First-principles data

ZnMn2Zr3 (P4/mmm) by DFT (LDA) => density of states N(E) averaged over approximately EF ± 0.2 eV 1.060 states/eV per atom
CaSn4Se6 (Cmm2), (010) surface, 8.8 Å film by PBEsol+D3 (remark: doubtful) => density of states N(E) averaged over approximately EF ± 0.2 eV 0.480 states/eV per atom
Ir3Ge (I4/mcm) by DFT (PBEsol) => density of states N(E) averaged over approximately EF ± 0.2 eV 0.568 states/eV per atom, Hill shear modulus 124.6 GPa, polycrystalline Young's modulus (Hill) 329.8 GPa, elastic stiffness constant C11 490.4 GPa, elastic stiffness constant C12 210.3 GPa, elastic stiffness constant C13 227.2 GPa
ZnTi2N(001) surface (Cmcm), film thickness 8.3 Å by DFT (r2SCAN) => density of states N(E) averaged over approximately EF ± 0.2 eV 0.645 states/eV per atom